{"formula": "C28H12F4N4O2S2", "sg": "P-1", "case": "P = 3 GPa", "xc": "HSE06+D3", "longest distance from F to its first shell of neighbours [Å]": 1.328, "change in volume [%]": -14.22}
{"formula": "ZrSn4S4Se6", "sg": "P3m1", "xc": "r2SCAN+D3(BJ)", "lattice constant a [Å]": 3.757, "lattice constant c [Å]": 30.47, "density [g/cm³]": 5.208, "mean distance to the nearest neighbour [Å]": 2.645}
{"formula": "Pd5Ag", "sg": "C2/m", "xc": "optB88-vdW", "density of states within about 0.2 eV of the Fermi level [states/eV per atom]": 1.757}
{"formula": "Ca2PdAu3In2", "sg": "P3m1", "case": "P = 2 GPa", "xc": "r²SCAN", "volume [Å³ per atom]": 21.3}
{"formula": "La3CuSiS7", "sg": "P63", "xc": "r²SCAN", "formation energy [eV per atom]": -1.93}
{"formula": "HfMoSn2Se8", "sg": "C2/m", "case": "-0.75% isotropic strain within the (010) plane", "xc": "r2SCAN+rVV10", "volume [Å³ per atom]": 24.8}
{"formula": "Nb2Au4Cd3", "sg": "P-3m1", "xc": "r²SCAN", "elastic constant C33 [GPa]": 173.6, "elastic constant C44 [GPa]": 29.36, "Poisson's ratio (Hill average)": 0.391, "longitudinal speed of sound in a polycrystal [km/s]": 3.643, "transverse speed of sound in a polycrystal [km/s]": 1.542, "elastic Debye temperature [K]": 196.2}
{"formula": "Cd3Zn5Se4Te4", "sg": "R3m", "xc": "HSE", "calculated band gap [eV]": 0.93}
{"formula": "UPd5Al2", "sg": "I4/mmm", "case": "+0.75% isotropic strain within the (110) plane", "xc": "GGA-PBEsol", "magnetic moment [μB per atom]": 0.27}
{"formula": "β-cristobalite SiO2", "sg": "I-42d", "case": "+6.75% shear strain between [100] and [001]", "xc": "non-SCC DFTB (tight binding)", "energy relative to the unstrained cell [meV/atom]": 5.546, "shear stress [GPa]": 2.038}
{"formula": "C8H9NOS", "sg": "P-1", "case": "P = 3 GPa", "xc": "G0W0+BSE", "binding energy of the lowest direct exciton [eV]": 1.579, "energy of the lowest bright exciton [eV]": 4.790, "refractive index at 589 nm with excitons": 1.920}
{"formula": "TiMnFePt", "sg": "Pmmm", "xc": "GGA-PBEsol", "density [g/cm³]": 11.06, "mean distance to the nearest neighbour [Å]": 2.591, "lattice constant a [Å]": 3.387, "lattice constant b [Å]": 3.921, "lattice constant c [Å]": 3.999, "mean distance from the Fe site to its 12 nearest neighbours [Å]": 2.670}
{"formula": "CdTa2O6", "sg": "C2/m", "xc": "vdW-DF-C09", "formation energy [eV per atom]": -2.71}
{"formula": "AgCd2AlSe4", "sg": "P1", "case": "P1-type order, 54% pairs of dissimilar atoms", "xc": "HSEsol", "remark": "doubtful: it includes the strain energy of another functional's geometry", "energy relative to the Cm order [meV/atom]": 13.97}
{"formula": "BaCu2SnGe", "sg": "I4mm", "case": "-1.2% isotropic strain within the (001) plane", "xc": "HSE", "calculated band gap [eV]": 0.00}
{"formula": "Cs2MgZnP2", "sg": "P-4m2", "xc": "r²SCAN", "calculated smallest direct gap [eV]": 1.139}
{"formula": "Sr2B2O5", "sg": "Immm", "xc": "GGA-PBEsol", "hole mass (harmonic mean over directions) [m_e]": 1.664}
{"formula": "WTiSSe3", "sg": "C2/m", "xc": "rev-vdW-DF2", "calculated band gap [eV]": 0.00}
{"formula": "Lu2Br5", "sg": "P21/m", "case": "under uniaxial strain of +3% in the [010] direction", "xc": "HSE06+D3(BJ)", "energy relative to the unstrained cell [meV/atom]": 4.616, "uniaxial stress, positive in tension [GPa]": 1.760}
{"formula": "alpha-cristobalite GeO2", "sg": "P41212", "experiment": "GeO2 (amorphous): refractive index 1.607 (at 589 nm)", "xc": "HSE06+BSE", "binding energy of the lowest direct exciton [eV]": 0.992, "refractive index at 589 nm with excitons": 1.744}
{"formula": "delta-Al3Ni2", "case": "+4.5% shear, axes [1-100] and [11-20]", "xc": "r²SCAN", "mean distance to the nearest neighbour [Å]": 2.398, "shortest distance from Ni to its first shell of neighbours [Å]": 2.381, "longest distance from Ni to its first shell of neighbours [Å]": 2.764}
{"formula": "NaAgCrO4", "sg": "I-4", "xc": "GGA-PBEsol", "electron effective mass [electron masses]": 1.20}
{"formula": "MoW3Te8", "sg": "Cc", "xc": "HSE12s", "density of states within about 0.4 eV of the Fermi level [states/eV per atom]": 0.165}
{"formula": "FeNi4Cu2", "sg": "C2/m", "xc": "GGA-PBEsol", "density of states within about 0.2 eV of the Fermi level [states/eV per atom]": 0.953, "spin polarisation near the Fermi level [%]": -59.91, "shear modulus (Hill average) [GPa]": 87.33, "Young's modulus (Hill average) [GPa]": 229.5, "largest spin moment on one atom [μB]": 2.666, "Poisson's ratio (Hill average)": 0.314}